Calculated properties

At the r2SCAN meta-GGA level, the (10-10) surface of TmRhSn (P-62m) (ending in half a plane of TmRhSn over Sn) shows an outward relaxation of surface Rh atoms relative to the slab center of -0.25 Å, an outward relaxation of surface Sn atoms relative to the slab center of 0.09 Å and an outward relaxation of surface Tm atoms relative to the slab center of -0.40 Å.
At the r2SCAN meta-GGA level, a (001) slab of scandium rhodium germanide (ScRh2Ge) (I4/mmm, No. 139) (half a layer of Rh termination above ScGe) shows an outward relaxation of surface Rh atoms relative to the slab center of -0.33 Å.
At the r2SCAN+rVV10 level, the (010) surface of Ba7Al4Sb9 (Pmmn) (ending in Ba over Sb and Ba2AlSb2) shows an outward relaxation of surface Ba atoms relative to the slab center of -0.41 Å.
According to r2SCAN meta-GGA, the (100) surface of YB6 (Pm-3m) (ending in half a plane of Y over B) has an outward relaxation of surface Y atoms relative to the slab center of -0.39 Å.
According to r2SCAN meta-GGA, a (10-11) slab of lanthanum germanide (La5Ge3) (P63/mcm, No. 193) (La termination above Ge) has an outward relaxation of surface La atoms relative to the slab center of -0.30 Å.
According to r2SCAN meta-GGA, the (101) surface of ScPd5S (P4/mmm) (ending in half a plane of Pd over Pd and Pd) has an outward relaxation of surface Pd atoms relative to the slab center of -0.27 Å.
At the r2SCAN meta-GGA level, a (001) slab of titanium niobium carbide (Ti5NbC5) (C2/m, No. 12) (half a layer of Ti termination above TiC) shows an outward relaxation of surface Ti atoms relative to the slab center of -0.20 Å.
At the r2SCAN+rVV10 level, a (110) slab of barium strontium tin oxide (BaSr2SnO) (P4/mmm, No. 123) (half a layer of Sr termination above BaSnO) shows an outward relaxation of surface Sr atoms relative to the slab center of -0.52 Å.